Calculated properties

Q: What does HSE06-D3(BJ)//r2SCAN+rVV10 give for the etch step (*O)SiF3 + HF(g) + NH3(g) → *OH + NH3(g) + SiF4(g) (HF breaking the last Si-O back bond, with NH3 as the proton's relay; once the site has reacted with 2 HF) on SiO₂ (amorphous, free surface OH: 1.4 nm⁻²) (Si site with initial Si-F bond lengths of 1.56, 1.57 and 1.58 Å and Si-O of 1.59 Å, cleavage of the 1.59 Å bond, 1.45 nm² surface cell) (remark: r2SCAN+rVV10 missed its lab check on barriers; a barrierless path may exist; a higher saddle may lie on the way; one patch of a glass that a learned potential made; one site of one small amorphous model; the saddle covers only a later part of the step; the surface is metastable, as it has a lower form)?
A: The barrier height above the first point on the reaction path is 0.47 eV, the E(TS) − E(separated reactants) is -1.01 eV and the overall energy barrier (largest increase from any state to a subsequent one, including desorption) is 1.59 eV.

Q: What does RPBE//r2SCAN+rVV10 give for the etch step (*Ge)3GeF + H2O(g) → (*Ge)2GeF(OH) + *GeH (H2O breaking the Ge-Ge back bond) on mono-F-terminated Ge(111), one F per top-layer Ge (1.25 nm² slab cell) (remark: r2SCAN+rVV10 missed its lab check on barriers)?
A: The activation energy from the adsorbed state is 1.94 eV, the energy of the transition state relative to the isolated reactants is 1.96 eV and the reverse reaction barrier is 0.87 eV.